Rh(acac)(CO)2 adsorbed on Rh(211) precovered with 1.7 acac per nm² (1.78 nm² cell, acac: acetylacetonate) was studied in optB88-vdW//rev-vdW-DF2 (remark: the same calculation in rev-vdW-DF2 missed its lab check on clean surfaces), where its energy of adsorption (negative = exothermic) equals -3.31 eV.

Within RPBE, F at the Σ5 (210)[001] symmetric tilt grain boundary in bcc W (1.11 solute atoms per nm²) (remark: the same calculation in r2SCAN missed its lab check) is found to have a segregation energy at the most stable site, relative to the most stable site in bulk W (negative = bound) of -3.11 eV.

Within r2SCAN, an O atom (bonded to 4 In; 2.75 Å from the defect) at interstitial H (charge +1; as a hydroxyl; nearest metals In at 2.5 Å, In at 2.6 Å, In at 2.7 Å, In at 2.8 Å and Zn at 2.9 Å) in amorphous In-Zn-O with In:Zn = 5:1 (remark: not checked against measurements; a learned potential made the glass; without the cell's charged background, about 0.2 eV higher per unit of positive charge; with the core hole its sign may differ) is found to have an initial-state oxygen 1s core-electron binding energy minus its mean value in the film without defects of 0.39 eV and an initial-state oxygen 1s core-electron binding energy minus that of the same atom without the defect of 0.22 eV.

Within PBEsol on r2SCAN geometries, Nb on Ru's site in amorphous Ru50Ti50 (mean over sites) (remark: not checked against measurements; a learned potential made the glass) is found to have a substitution energy relative to bulk Nb and bulk Ru of 0.68 eV.

Within LC-ωPBE-D3(BJ)/SMD//B3LYP-D4 with no outer waters, the aqueous equilibrium [Bi(C3H4N2)(H2O)7]³⁺ + C3H4N2 ⇌ [Bi(C3H4N2)2(H2O)6]³⁺ + H2O (ligand, in any protonation state: pyrazole) (remark: the same calculation in ωB97M-V/SMD missed its lab check; the method's mean absolute error on like measurements is 10.4 log units) is found to have a log10 of the association constant at 25 °C of -0.3.

The etch step (*N)2(*NH)Si(NH2) + HF(g) + H2O(g) → (*N)2SiF(NH2)···*NH2 + H2O(g) (HF adding across the Si-N back bond (to *NH), with H2O as the proton's relay) on NH2/NH-terminated a-Si3N4 (4.3 NH2 nm⁻², 4.3 NH nm⁻²) (reactive Si, pre-reaction Si–N bond lengths 1.71, 1.71, 1.81, 1.85 Å, 1.16 nm² supercell) was studied in r2SCAN+rVV10 (remark: one patch of a glass that a learned potential made; one site of one small amorphous model; the surface is metastable, as it has a lower form), where its ZPVE correction to ΔE_coads of the two molecules in the pre-reaction state equals 0.19 eV.

Within HSE06 on r2SCAN geometries, an O atom (bonded to 2 In and 1 Zn; 3.28 Å from the defect) at an O vacancy with one H 2.1 Å away (charge -1; as H on metal; the missing O was bonded to 2 In and 2 Zn; the metals nearest to the vacant site are In at 1.4 Å, Zn at 2.2 Å, Zn at 2.6 Å, Zn at 2.7 Å and In at 2.7 Å) in a-InGaZnO (In:Ga:Zn = 5:1:6) (remark: such values missed their lab check; a learned potential made the glass; the structure isn't a minimum in HSE06; it may ionize in a larger cell; metals trap two of the electrons, and in HSE06 such forms are almost never as stable as charge +1) is found to have an electric quadrupole coupling constant C_Q of the O-17 nucleus of 5.70 MHz.

Within r2SCAN+rVV10 on r2SCAN geometries, one impact of a neutral 25 eV Ar atom on hydroxylated monoclinic HfO2(001), with 7.6 bridging OH per nm² (incident along the normal, aimed at a point 0.1 Å from the highest Hf atom, on a line that passes 1.83 Å from O at the top and 1.78 Å from O 0.3 Å below the top, slab at 0 K) (remark: not checked against measurements; one trajectory, not a mean; too near zero to tell its sign) is found to have a residual energy change ΔE (relaxed slab and departed species at rest minus unperturbed slab and free projectile) of 0.03 eV.

Within r2SCAN, a free-standing 1.02 nm diameter [110] nanowire of TaN (Fm-3m) (24 atoms per repeat, as Ta12N12, 300 K, current along the wire) (remark: not checked against measurements; magnetic here, unlike the bulk, perhaps spuriously; another spin state competes) is found to have a ballistic conductance of 4.68 G₀, a ballistic conductance per unit area of 0.441 ×10¹⁵ S/m², a (G_bal/A)/(G_bal/A)_bulk of 0.268, a fraction of bulk conductivity at the same constant scattering time of 0.174 and a relative contribution of the majority spin channel to the total ballistic conductance of 58 %.

The band of the Al-O stretch of OH bonded to two Al (mixed with the bend of OH bonded to two Al; 2 modes per cell) at the reacting site after the step Ru(dmbd)(CO)3 → Ru(dmbd)(CO)2* + CO (dmbd = 2,3-dimethylbutadiene) on hydroxyl-terminated α-Al2O3(0001) (15.3 μ-OH/nm²) (1.4 nm² surface cell) was studied in rev-vdW-DF2 (remark: such values missed their lab check in r2SCAN+rVV10; the product may have lower forms; less sure, as it couples to atoms that were held), where its ω_harm (intensity-weighted mean) equals 641 cm^-1.

Within HSE06//r2SCAN+rVV10, the removal of one surface atom as SiBr4(g) on 4H-SiC(0001), with one H on each top Si atom, after replacing 6.1 H per nm² by Br (0.98 nm² cell) (remark: not checked against measurements; an upper bound; on the hexagonally stacked one of this polytype's two terraces) is found to have an E_rem, lowest value among the sites found, any ligands sourced from the surface of 7.74 eV.

The complex formed by substitutional C on the N site and a N vacancy in cubic BN (charge +1, spin 1/2, about Cs symmetry, nucleus: B with 1 C at 1.49 Å and 2 N at 1.50 Å, 2.94 Å from the atom with the most spin) was studied in HSE06 (remark: in a test radical the isotropic part was over 25% off the all-electron value), where its smallest-magnitude ¹¹B A-tensor principal component equals -0.16 MHz, its boron-11 HFC principal value (second largest in magnitude) equals -0.22 MHz, its ¹¹B principal hyperfine component Azz (largest in magnitude) equals 14.3 MHz and its core polarisation term of the ¹¹B isotropic HFCC equals -4.75 MHz.